Computed values

Within r2SCAN, InAl$_3$Ti$_6$Hf$_6$ [Fmm2, orthorhombic] is found to have a formation energy of -0.2 eV atom⁻¹.

Within HSE06, a (10$\bar{1}$0)-oriented film of Sn$_4$AuCo (≈8-Å-thick layer, film plane {211} in the underlying cubic frame, outermost Sn exchanged for Sb) is found to have a theoretical E$_g$ of 0.0 eV.

A neutral Si vacancy (site 5 of 5) in Ge8Si5C3 [Cm] (48-atom cell, from the pure elements) was studied in PET-MAD-S 1.6 (machine-learned potential), where its energy of formation equals 2.9 eV.

the AlV$_4$Se$_8$ (001) surface [F$\bar{4}$3m, cubic] (thickness t = 10.1 Å) was studied in r2SCAN, where its max. atomic spin moment m$_s$ equals 1.863 Bohr magnetons.

The (110) surface of Rb2CdZn2O4 [C2/m] (6.5 Å film) was studied in PBEsol, where its E$_{vac}$ − E$_{CBM}$ equals 2.3 eV.

Within r²SCAN+D3(BJ)-ATM, the neutral point defect $\mathrm{Vac_{Sc}}$ in AlSc$_6$N$_7$ [R$\bar{3}$, rhombohedral] (28-atom cell, μ$_i$ = μ$_i$(pure element)) is found to have an energy of formation of 10.2 eV.

Ni7Cu5 [Pmm2] was studied in PBEsol+DMFT, where its maximum long-time d-shell magnetic moment in the paramagnetic phase equals 0.297 Bohr magnetons, its largest instantaneous d-electron local moment equals 1.016 Bohr magnetons and its quasiparticle mass enhancement factor m*/m$_b$ equals 2.137.

Co$_8$RuFeZr$_2$ [P$\bar{4}$m2, tetragonal] was studied in r2SCAN, where its average volume per atom equals 13 A^3/atom.

Within PBEsol, the FeVTa$_2$ (110) surface [Fm$\bar{3}$m, cubic] (thickness t = 6.5 Å) is found to have an electronic DOS in a window of about ±0.2 eV centered on the Fermi energy of 1.361 states/eV per atom.

Ni$_2$RhBa$_2$ [R$\bar{3}$m, rhombohedral] was studied in r2SCAN, where its min. optical phonon freq. at Γ (imag. as negative) equals 26.76 1/cm.

Within HSE06, the Zn$_2$Au$_2$Ti (001) surface [Cmcm, orthorhombic] (thickness t = 8.6 Å) (remark: doubtful: it includes the strain energy of another functional's geometry) is found to have a surface energy σ of 1.3 J/m².

AgLa$_5$Se$_8$ [I$\bar{4}$, tetragonal] was studied in r2SCAN, where its a equals 9.033 Å and its lattice constant c equals 9.161 Å.